Computed values

| compound | symmetry | theory | result |
|---|---|---|---|
| Pb<sub>2</sub>ZnSi<sub>2</sub>O<sub>7</sub> | P4<sub>2</sub>/mnm | DD-r²SCANH with spin-orbit coupling | computed band gap E<sub>g</sub> 5.08 eV |
| Y<sub>5</sub>Th<sub>2</sub>Ir<sub>6</sub> | I4/mmm | r2SCAN meta-GGA | theoretical density 12.03 g/cc; crystal binding energy relative to isolated atoms 6.57 eV atom⁻¹; electronic density of states at the Fermi level N(E<sub>F</sub>) 0.605 per eV per atom |